Computed values

We ran optB88-vdW on W$_3$Pt$_6$CoCu$_2$ (space group No. 65) (remark: doubtful: it includes the strain energy of another functional's geometry) and found that its formation energy referenced to the P4/mmm phases of WPt$_2$Cu and WPt$_2$Co is 17.91 meV atom⁻¹.